Computed values

Formula & System & Functional & Remark & Initial-state oxygen 1s core-electron binding energy minus its mean value in the film without defects [eV] & Initial-state chemical shift of the O 1s XPS binding energy from the same atom's defect-free value [eV] \\
\hline
amorphous Ga2O3 & O atom (bonded to 3 Ga; 3.71 Å from the defect) at an O vacancy (charge +2; the missing O was bonded to 3 Ga; nearest metals Ga at 1.9 Å, Ga at 2.1 Å, Ga at 2.4 Å, Ga at 3.5 Å and Ga at 3.5 Å) & r2SCAN meta-GGA & not checked against measurements; a learned potential made the glass; without the cell's charged background, about 0.2 eV higher per unit of positive charge; with the core hole its sign may differ & 0.47 & 0.24 \\
amorphous GaZnO_x (Ga/Zn = 2/1) & O atom (bonded to 2 Ga and 1 Zn; 3.14 Å from the defect) at an O vacancy (charge 0; the missing O was bonded to 3 Ga; nearest metals Ga at 1.5 Å, Ga at 1.9 Å, Ga at 2.2 Å, Ga at 3.1 Å and Zn at 3.4 Å) & r2SCAN meta-GGA & not checked against measurements; a learned potential made the glass; includes a lasting rearrangement of the glass; with the core hole its sign may differ & 0.23 & 0.02 \\
amorphous InZnO_x (In/Zn = 5/1) & O atom (bonded to 3 In and 1 Zn; 2.63 Å from the defect) at an O vacancy holding two H (charge +2; as one H on metal and a hydroxyl; the missing O was bonded to 2 In and 1 Zn; nearest metals Zn at 1.9 Å, In at 2.3 Å, In at 2.5 Å, Zn at 2.7 Å and In at 3.4 Å) & r2SCAN meta-GGA & not checked against measurements; a learned potential made the glass; without the cell's charged background, about 0.2 eV higher per unit of positive charge; with the core hole its sign may differ & 0.43 & 0.20 \\
amorphous In-Ga-Zn oxide (In:Ga:Zn = 1:3:6) & O atom (bonded to 1 In and 3 Zn; 2.82 Å from the defect) at an O vacancy holding one H (charge +1; as H on metal; the missing O was bonded to 1 Ga and 3 Zn; nearest metals Zn at 1.6 Å, Ga at 2.3 Å, Zn at 2.5 Å, Ga at 3.0 Å and Zn at 3.2 Å) & r2SCAN meta-GGA & not checked against measurements; a learned potential made the glass; without the cell's charged background, about 0.2 eV higher per unit of positive charge; with the core hole its sign may differ & -0.27 & 0.32 \\
amorphous InZnO_x (In/Zn = 2/1) & O atom (bonded to 3 In; 3.03 Å from the defect) at an O vacancy (charge +2; the missing O was bonded to 2 In and 1 Zn; nearest metals In at 2.1 Å, Zn at 2.4 Å, In at 3.0 Å, Zn at 3.0 Å and In at 3.2 Å) & r2SCAN meta-GGA & not checked against measurements; a learned potential made the glass; includes a lasting rearrangement of the glass; without the cell's charged background, about 0.2 eV higher per unit of positive charge; with the core hole its sign may differ & -0.19 & 0.12 \\
amorphous InGaZnO4 of low density (4.75 g/cm³) & O atom (bonded to 2 In and 1 Ga; to 2 In and 1 Zn without the defect; 2.35 Å from the defect) at an O vacancy with one H 4.3 Å away (charge +1; as H on metal; the missing O was bonded to 2 In and 1 Ga; the metals nearest to the vacant site are Ga at 1.9 Å, In at 2.4 Å, In at 2.9 Å, Zn at 3.3 Å and Zn at 4.0 Å) & r2SCAN meta-GGA & not checked against measurements; a learned potential made the glass; without the cell's charged background, about 0.2 eV higher per unit of positive charge; with the core hole its sign may differ & 0.24 & 0.21 \\
amorphous GaZnO_x (Ga/Zn = 1/5) & O atom (neighbours Zn at 1.94 Å (which has 4 O), Zn at 2.02 Å (4 O), Zn at 2.07 Å (4 O), Zn at 2.10 Å (4 O), Zn at 2.28 Å (5 O); 2.67 Å from the defect) at interstitial H (charge -1; as H on metal; nearest metals Zn at 1.7 Å, Zn at 1.8 Å, Zn at 2.8 Å, Zn at 3.3 Å and Zn at 3.4 Å) & r2SCAN meta-GGA & not checked against measurements; a learned potential made the glass; usually not the lowest form at this charge; without the cell's charged background, about 0.2 eV higher per unit of positive charge; with the core hole its sign may differ & -0.50 & -0.53 \\
amorphous InGaZnO_x (In/Ga/Zn molar ratio 3/1/2) & O atom (bonded to 3 In and 1 Zn; to 4 In without the defect; 3.84 Å from the defect) at two interstitial H from a split H2 (charge 0; as one H on metal and a hydroxyl; the metals nearest to either H are Zn at 1.6 Å, Zn at 1.9 Å, Ga at 2.3 Å, Zn at 2.5 Å and In at 2.7 Å) & r2SCAN meta-GGA & not checked against measurements; a learned potential made the glass; includes a lasting rearrangement of the glass; with the core hole its sign may differ & -0.13 & -0.03 \\